Computed values

PBEsol on rescaled r2SCAN geometries predicts that cleavage on the (110) plane of Cu in Fm-3m (cut between atomic planes 1.26 Å apart) (remark: not checked against measurements) has a relaxed work of separation W_sep in the 1×1 surface cell (both surfaces combined) of 3.84 J m-2, a rigid W_sep (both faces together, unrelaxed) of 3.95 J m-2 and a σ_max of the rigid traction–separation curve (estimated at the r²SCAN peak position) of 24.0 GPa.
RPBE on rescaled r2SCAN geometries gives decohesion at a (111) layer of scandium atoms substituting for aluminum in cubic Al in #225 (3.63 Sc per nm² or 1 per 4 primitive cells of the plane, neutral cell, cut between atomic planes 2.30 Å apart) (remark: not checked against measurements) a relaxed cleavage energy (sum over both faces) of 1.574 J m-2.
DFT (r2SCAN) gives cleavage fracture on (100) planes in cubic AlNi in #221 (cut between atomic planes 1.43 Å apart, with Ni outermost on one side and Al on the other) (remark: not checked against measurements; r2SCAN probably overstates the clean faces' magnetism) a relaxed work of separation W_sep in the 1×1 surface cell (both surfaces combined) of 5.22 J m-2, a rigid W_sep (both faces together, unrelaxed) of 5.36 J m-2, a critical cleavage stress σc for rigid separation of 29.8 GPa, an opening δ at σ_max of 0.8 Å and a rigid decohesion energy per bond crossing the cleavage plane of 0.46 eV.
RPBE on rescaled PBEsol geometries predicts that decohesion at a (0001) layer of selenium atoms substituting for cobalt in hexagonal Co in #194 (4.78 Se per nm² or 1 per 4 primitive cells of the plane, neutral cell, cut between atomic planes 1.98 Å apart) (remark: not checked against measurements) has a relaxed cleavage energy (sum over both faces) of 2.28 J m-2.
PBEsol on rescaled r2SCAN geometries gives cleavage fracture on (101̄0) planes in hexagonal Ru in #194 (cut between atomic planes 1.56 Å apart) (remark: not checked against measurements; may be of another magnetic state) a relaxed work of separation W_sep in the 1×1 surface cell (both surfaces combined) of 6.79 J m-2, a rigid W_sep (both faces together, unrelaxed) of 6.96 J m-2 and a σ_max of the rigid traction–separation curve (estimated at the r²SCAN peak position) of 47.1 GPa.
DFT (r2SCAN) predicts that cleavage on the (100) plane of RuAl in Pm-3m (cut between atomic planes 1.49 Å apart, with Ru outermost on one side and Al on the other) (remark: not checked against measurements; r2SCAN probably overstates the clean faces' magnetism) has a relaxed work of separation W_sep in the 1×1 surface cell (both surfaces combined) of 5.63 J m-2, a rigid W_sep (both faces together, unrelaxed) of 6.11 J m-2, a critical cleavage stress σc for rigid separation of 37.0 GPa, an opening δ at σ_max of 0.67 Å and a rigid decohesion energy per bond crossing the cleavage plane of 0.56 eV.
PBEsol on rescaled r2SCAN geometries gives cleavage through a sheet of S on Mo sites in the (110) plane of Mo in Im-3m (3.56 S per nm² or 1 per 4 primitive cells of the plane, neutral cell, cut between atomic planes 2.23 Å apart) (remark: not checked against measurements) a relaxed cleavage energy (sum over both faces) of 4.88 J m-2.
DFT (r2SCAN) predicts that cleavage fracture on (0001) planes in hexagonal Be in #194 (cut between atomic planes 1.78 Å apart) (remark: not checked against measurements) has a relaxed work of separation W_sep in the 1×1 surface cell (both surfaces combined) of 3.64 J m-2, a rigid W_sep (both faces together, unrelaxed) of 3.68 J m-2, a critical cleavage stress σc for rigid separation of 39.1 GPa, an opening δ at σ_max of 0.49 Å and a rigid decohesion energy per bond crossing the cleavage plane of 0.34 eV.
PBEsol on rescaled r2SCAN geometries predicts that cleavage fracture on (110) planes in cubic Nb in #229 (cut between atomic planes 2.34 Å apart) (remark: not checked against measurements) has a relaxed work of separation W_sep in the 1×1 surface cell (both surfaces combined) of 4.62 J m-2, a rigid W_sep (both faces together, unrelaxed) of 4.71 J m-2 and a σ_max of the rigid traction–separation curve (estimated at the r²SCAN peak position) of 26.6 GPa.
DFT (r2SCAN) predicts that cleavage fracture on (111) planes in cubic Pt in #225 (cut between atomic planes 2.27 Å apart) (remark: not checked against measurements; a lower, probably false magnetic state was set aside) has a relaxed work of separation W_sep in the 1×1 surface cell (both surfaces combined) of 3.36 J m-2, a rigid W_sep (both faces together, unrelaxed) of 3.37 J m-2, a critical cleavage stress σc for rigid separation of 26.7 GPa, an opening δ at σ_max of 0.45 Å and a rigid decohesion energy per bond crossing the cleavage plane of 0.47 eV.
PBEsol on rescaled r2SCAN geometries predicts that cleavage on the (0001) plane of ZrB2 in P6/mmm (AlB2-type structure, cut between atomic planes 1.78 Å apart, with Zr outermost on one side and B on the other) (remark: not checked against measurements; may be of another magnetic state) has a relaxed work of separation W_sep in the 1×1 surface cell (both surfaces combined) of 8.38 J m-2, a rigid W_sep (both faces together, unrelaxed) of 8.59 J m-2 and a σ_max of the rigid traction–separation curve (estimated at the r²SCAN peak position) of 49.6 GPa.